Calculated properties

Formula & Functional & Remark & Result \\
\hline
amorphous Si60C40 at 2.644 g/cm³ & r²SCAN+rVV10 & a learned potential made the glass & isochoric specific heat capacity from harmonic phonons at 100 K 0.195 kJ/(kg K); isochoric specific heat capacity from harmonic phonons at 150 K 0.371 kJ/(kg K); isochoric specific heat capacity from harmonic phonons at 200 K 0.526 kJ/(kg K); isochoric specific heat capacity from harmonic phonons at 250 K 0.652 kJ/(kg K); isochoric specific heat capacity from harmonic phonons at 300 K 0.750 kJ/(kg K); isochoric specific heat capacity from harmonic phonons at 400 K 0.884 kJ/(kg K) \\
non-crystalline Cu64P23Ti13 & r²SCAN & a learned potential made the glass; the alloy has partly unmixed; this method failed its lab check & total thermal conductivity (T = 100 K) 1.61 W/m-K; total thermal conductivity (T = 150 K) 2.28 W/m-K; total thermal conductivity (T = 200 K) 2.90 W/m-K; total thermal conductivity (T = 250 K) 3.51 W/m-K; total thermal conductivity (T = 400 K) 5.27 W/m-K; total thermal conductivity (T = 500 K) 6.41 W/m-K \\